| Compound | Case | Functional | Remark | Net spin moment (charge state +2) [μB] | Length of the O atom's shortest bond, to Si (charge state +2) [Å] | Intrinsic atomic orbital (IAO) charge of the O atom (charge state +2) [e] |
|---|---|---|---|---|---|---|
| interstitial O near the interface of SiO2 on Si(001) | 0.4 Å into the Si from interface 1, bonded to 2 Si at charge +2, bonded to 2 Si at charge -2 | HSE06 | one site in one model; the defect moves or rebonds away from this site; its depth differs with its charge | 0.00 | 1.619 | -0.86 |